Computed values

Q: What does SevenNet-l3i5 (machine-learned potential) give for Ag$_2$Cu$_7$Sn$_2$Bi (#156) (remark: doubtful: it relaxed to a cell whose proportions differ from the given one's by over 8%)?
A: The C$_{11}$ is 124.4 GPa, the C$_{12}$ is 95.38 GPa, the C$_{13}$ is 70.67 GPa, the C$_{33}$ is 89.67 GPa and the C$_{44}$ is -0.99 GPa.

Task: estimate the PET-OMAD-S (machine-learned potential) result for Li2Pb5 (P4/mbm).
Answer: C$_{11}$ 35.21 GPa, C$_{12}$ 53.60 GPa, C$_{13}$ 13.68 GPa, C$_{33}$ 71.73 GPa and C$_{44}$ 7.35 GPa

Task: estimate the MACE-MPA-0 (machine-learned potential) result for Au$_3$Ag$_2$Cu$_2$In$_2$ (#156).
Answer: C$_{11}$ 137.3 GPa, C$_{12}$ 94.71 GPa, C$_{13}$ 72.55 GPa, C$_{33}$ 140.1 GPa and C$_{44}$ 7.22 GPa

Task: estimate the MACE-MPA-0 (machine-learned potential) result for AuBiZr$_2$O$_6$ (#123).
Answer: C$_{11}$ 263.0 GPa, C$_{12}$ 79.63 GPa, C$_{13}$ 131.0 GPa, C$_{33}$ 280.8 GPa and C$_{44}$ -6.84 GPa